{"formula": "O4TiW", "sg": "P-42_1m, no. 113", "case": "+4.5% biaxial strain in the (001) plane", "xc": "PBEsol", "atomic volume [Å³ per atom]": 11}